amorphous LaAlO3, interstitial N | HSE06 (remark: this method failed its lab check; a learned potential made the glass) | CTL standard deviation across sites, (+1/0), relative to E_VBM: 0.46 eV | CTL standard deviation across sites, (0/-1), relative to E_VBM: 0.35 eV | CTL standard deviation across sites, (-1/-2), relative to E_VBM: 0.37 eV | CTL standard deviation across sites, (-2/-3), relative to E_VBM: 0.26 eV | CTL standard deviation across sites, (+1/-1), relative to E_VBM: 0.24 eV | CTL standard deviation across sites, (-1/-3), relative to E_VBM: 0.21 eV
glassy Al2HfO5, silicon on the oxygen site (Si_O) | HSE06 (remark: this method failed its lab check; a learned potential made the glass) | CTL standard deviation across sites, (+2/+1), relative to E_VBM: 0.25 eV | CTL standard deviation across sites, (+1/0), relative to E_VBM: 0.28 eV | CTL standard deviation across sites, (0/-1), relative to E_VBM: 0.24 eV | CTL standard deviation across sites, (-1/-2), relative to E_VBM: 0.49 eV | CTL standard deviation across sites, (+2/0), relative to E_VBM: 0.23 eV | CTL standard deviation across sites, (0/-2), relative to E_VBM: 0.27 eV
glassy ZrO2, vanadium on the zirconium site | HSE06 (remark: this method failed its lab check; a learned potential made the glass) | CTL standard deviation across sites, (+1/0), relative to E_VBM: 0.48 eV | CTL standard deviation across sites, (0/-1), relative to E_VBM: 0.27 eV | CTL standard deviation across sites, (-1/-2), relative to E_VBM: 0.32 eV
glassy TiO2, bromine on the oxygen site (Br_O) | HSE06 (remark: this method failed its lab check; a learned potential made the glass; the carrier often lies away from the defect) | CTL standard deviation across sites, (0/-1), relative to E_VBM: 0.12 eV | CTL standard deviation across sites, (+1/-1), relative to E_VBM: 0.12 eV
amorphous SrTiO3, Sr vacancy | HSE06 (remark: this method failed its lab check; a learned potential made the glass) | CTL standard deviation across sites, (0/-1), relative to E_VBM: 0.26 eV | CTL standard deviation across sites, (-1/-2), relative to E_VBM: 0.15 eV | CTL standard deviation across sites, (0/-2), relative to E_VBM: 0.12 eV
glassy Al3NO3, fluorine on the oxygen site (F_O) | HSE06 (remark: this method failed its lab check in oxides; a learned potential made the glass; often metastable) | CTL standard deviation across sites, (+1/0), relative to E_VBM: 0.54 eV
glassy La2O3, interstitial carbon atom (C_i) | HSE06 (remark: this method failed its lab check; a learned potential made the glass) | CTL standard deviation across sites, (+2/0), relative to E_VBM: 0.09 eV | CTL standard deviation across sites, (-1/-3), relative to E_VBM: 0.18 eV | CTL standard deviation across sites, (-2/-4), relative to E_VBM: 0.26 eV | CTL standard deviation across sites, (+2/-2), relative to E_VBM: 0.11 eV | CTL standard deviation across sites, (+2/-3), relative to E_VBM: 0.17 eV
glassy Ta2O5, electrons trapped by the film itself | HSE06 (remark: this method failed its lab check; a learned potential made the glass) | CTL standard deviation across sites, (0/-1), relative to E_VBM: 0.14 eV | CTL standard deviation across sites, (-1/-2), relative to E_VBM: 0.18 eV | CTL standard deviation across sites, (0/-2), relative to E_VBM: 0.11 eV
glassy Al2SiO5, fluorine on the oxygen site (F_O) | HSE06 (remark: this method failed its lab check; a learned potential made the glass; HSE06 spreads holes too much in silica) | CTL standard deviation across sites, (0/-1), relative to E_VBM: 0.96 eV | CTL standard deviation across sites, (+1/-1), relative to E_VBM: 0.45 eV
glassy Zr2Al2O7, fluorine on the oxygen site (F_O) | HSE06 (remark: this method failed its lab check; a learned potential made the glass; the carrier often lies away from the defect) | CTL standard deviation across sites, (+1/0), relative to E_VBM: 0.27 eV | CTL standard deviation across sites, (0/-1), relative to E_VBM: 0.45 eV | CTL standard deviation across sites, (+1/-1), relative to E_VBM: 0.32 eV